Calculated properties

At the DFT (PBEsol) level, Sn3GeO8 (Pmmm) (+1% biaxial strain in the (010) plane, other dimensions held) shows a conduction-band effective mass of 0.16 m_e.
At the BEEF-vdW level, Mg2LaNi (Cmcm) shows a DOS near E_F (about ±0.2 eV) of 0.619 states/eV per atom.